First-principles data

When the 180° domain wall on (11-20) in wurtzite Al0.583Lu0.417N (the armchair inversion boundary, one random arrangement of 240 sites) is calculated with r²SCAN+rVV10, the l$_{av}$(Al), domain interior is 1.931 Å, the l$_{av}$(Lu), domain interior is 2.192 Å, the average bond length of Al at the domain wall is 1.925 Å and the average bond length of Lu at the domain wall is 2.207 Å.